Calculated properties

PET-OMat-S (machine-learned potential) gives monoclinic Bi3 S3 Te1 (Cm) (remark: doubtful: it includes the strain energy of another functional's geometry) an enthalpy of mixing ΔH_mix from the R-3m end members Bi3Te4 and Bi3S4 of -5.839 meV/atom.